Calculated properties

Task: estimate the r2SCAN+SOC result for the point defect Al_Ga in Sc3GaO in P63/mmc (1 of 6 replaced).
Answer: ΔE_sub 0.35 eV

Q: What does TM give for the point defect Cl_S (site 1 of 8) in BeCdZn2S4 in Cm (1 of 16 replaced) (remark: doubtful: it includes the strain energy of another functional's geometry)?
A: The ΔE_sub is 0.97 eV.

Q: What does LDA give for Bi substituting for Te in ZrNbSe2Te2 in P2/m (1 in 8) (remark: doubtful: it includes the strain energy of another functional's geometry)?
A: The ΔE_sub is 1.23 eV.

Q: What does r²SCAN give for Cu substituting for Mg in Mg2Pt3Si in R-3m (1 in 8)?
A: The ΔE_sub is 1.57 eV.

Q: What does PBEsol give for the point defect Al_Ge (3-fold site) in ZrGe2N4 in R3m (1 of 8 replaced)?
A: The ΔE_sub is -1.03 eV.

Task: estimate the HSE06 result for the point defect Te_Sn in strontium orthostannate in P42/ncm (1 of 4 replaced).
Answer: ΔE_sub 3.53 eV

Q: What does r2SCAN-L give for the point defect W_Sb in lithium thioantimonate in I-42m (1 of 8 replaced) (remark: doubtful: it includes the strain energy of another functional's geometry)?
A: The ΔE_sub is -0.58 eV.

Task: estimate the rev-vdW-DF2 result for a substitutional vanadium impurity at the Mo site in CaMo2O4 in Imma (1 of 8 replaced) (remark: doubtful: it includes the strain energy of another functional's geometry).
Answer: ΔE_sub -1.49 eV

Q: What does LDA give for the point defect Ni_B in chalcopyrite CuBS2 (1 of 10 replaced) (remark: doubtful: it includes the strain energy of another functional's geometry)?
A: The ΔE_sub is 1.18 eV.

Q: What does PET-OMat-S (machine-learned potential) give for the point defect Sn_Al in Al2B5N7 in C2 (1 of 6 replaced)?
A: The ΔE_sub is 5.56 eV.

Q: What does r2SCAN+rVV10 give for the point defect H_O (site 2 of 4) in BiIO4 in Pca21 (1 of 16 replaced)?
A: The ΔE_sub is 3.34 eV.

Q: What does SevenNet-l3i5 (machine-learned potential) give for Ni substituting for Ru in CrRuIr6 in P4/mmm (1 in 4)?
A: The ΔE_sub is 0.17 eV.

Task: estimate the PBEsol result for Sn substituting for Si in Ge5Si in R32 (1 in 8).
Answer: ΔE_sub 0.25 eV

Task: estimate the PBEsol result for the point defect In_V (4-fold site) in Sc2VO5 in I-4 (1 of 5 replaced).
Answer: ΔE_sub 2.70 eV

Task: estimate the HSE06 result for the point defect Sb_Sn in ZnIn2SnO6 in R3 (1 of 7 replaced) (remark: doubtful: it includes the strain energy of another functional's geometry).
Answer: ΔE_sub 1.46 eV

Q: What does r²SCAN give for the point defect Cu_Hg in Cd2Hg2SeTe3 in Pmm2 (1 of 8 replaced)?
A: The ΔE_sub is 0.50 eV.

Q: What does HSE06 give for the point defect Se_As in BaGe2As2 in P42mc (1 of 16 replaced)?
A: The ΔE_sub is -0.08 eV.

Task: estimate the PET-OMat-S (machine-learned potential) result for Nb substituting for V (site 2 of 3) in V5Pd in C2/m (1 in 20).
Answer: ΔE_sub 0.31 eV

Q: What does PBEsol give for Sb substituting for Ge (10-fold site) in ScFe6Ge4 in R-3m (1 in 16) (remark: not the ground state)?
A: The ΔE_sub is 1.04 eV.

Task: estimate the r²SCAN result for Hf substituting for Ir in IrN2 in P21/c (1 in 16) (remark: doubtful).
Answer: ΔE_sub -2.67 eV

Q: What does SevenNet-l3i5 (machine-learned potential) give for the point defect Pt_Pd (site 1 of 5) in Pd14ZnAl in P4/mmm (1 of 28 replaced)?
A: The ΔE_sub is -0.05 eV.

Task: estimate the PBEsol result for the point defect As_Ge in LaAuGe in P-6m2 (1 of 12 replaced).
Answer: ΔE_sub -0.62 eV

Task: estimate the PBEsol result for the point defect Sn_Si in BaCuAlSi2 in I-4m2 (1 of 10 replaced).
Answer: ΔE_sub 0.08 eV

Task: estimate the OFR2 result for the point defect Cu_Ni in VNiP in P-62m (1 of 9 replaced) (remark: doubtful: it includes the strain energy of another functional's geometry).
Answer: ΔE_sub 1.15 eV